Calculations on SnCo3Hf3Sb2 [Imm2, no. 44] (double counting: fixed, bands: r2scan, kelvin: 600, wavelength: 5000) with r²SCAN+DMFT at 600 K with no U on the anions and a fixed double counting yield a paramagnetic gap from the DMFT optics calculation of 0.0 eV, a DMFT reflectance at 5000 nm of 85 %, an optical absorption coefficient α at λ = 5000 nm (DMFT) of 21.9 per μm, a DMFT optical spectral weight below 0.5 eV relative to band theory of 86 %, a DMFT solar absorptance of a flat surface of 58 % and a DMFT luminous transmittance of a 10 nm thick metallic film of 21 %. With r²SCAN, we obtain for a (301)-oriented Ir3Sm5 surface [P4/ncc, no. 130] (remark: perhaps lowered by a distortion) a surface energy per unit area of 1.16 J/m2. Calculations on Ir2InS4 [Fd-3m, no. 227] with r²SCAN+rVV10 yield a ΔE_f of -0.50 eV per atom. With LDA, we obtain for Y2AsBr2 [R-3m, no. 166] a D_calc of 5.24 g/cc, an energy above the lowest-energy combination of other phases of -70 meV per atom and a DOS at E_F of 0.25 per eV per atom. With r²SCAN, we obtain for Li4SiSb3 [Im-3m, no. 229] a transparency bandwidth above the lowest plasmon energy of 0.07 eV, a width of the spectral range with hyperbolic behavior of 0.00 eV, a CIELAB chroma of 1, a CIELAB L* of 98, a color coordinate a* of 0.00 and a b* (yellowness/blueness) of 1. Calculations on ScLuSbAs [R3m, no. 160] with a learned potential, harmonic, on a structure that the potential relaxed and DFT didn't yield a lowest Γ-point optical phonon frequency from a machine-learned potential (negative if imaginary) of 117 1/cm, a highest zone-centre mode wavenumber from an ML force field neglecting LO/TO splitting of 248 1/cm, a lowest cell-doubling zone-boundary phonon frequency (MLIP, imaginary modes shown as negative) of 61 1/cm, a frequency of the most unstable phonon mode with a machine-learned interatomic potential (negative, or 0 if all modes are stable) of 0 1/cm, a phonon ω_max (MLIP) of 259 1/cm and an average vibrational frequency calculated with a machine-learned force field of 147 1/cm. Calculations on CoSi3 [P-3m1, no. 164] with r²SCAN yield a bulk modulus of 149 GPa. With r²SCAN+rVV10, we obtain for NbNaO2 [P63/mmc, no. 194] a total magnetic moment per atom of 0.00 μB/atom. Calculations on BiLiO3 [R-3, no. 148] with r²SCAN (remark: without LO-TO splitting) yield a highest Γ-point phonon frequency of 560 1/cm. Calculations on Cu2Ge3O8 [C2/m, no. 12] with r²SCAN+U yield a largest site-resolved magnetic moment of 0.73 μ_B, a μ_0M_s of 0.00 T and a ferromagnetic stabilization energy relative to the lowest competing magnetic order of -3 meV per magnetic atom. With r²SCAN, we obtain for the (01-15) surface of Li4ZnGa2 [R-3m] a surface energy per unit area of 0.81 J/m2. Calculations on a (11-20)-oriented Mn3LuB2 surface [P6/mmm, no. 191] with r²SCAN yield a surface energy per unit area of 2.26 J/m2.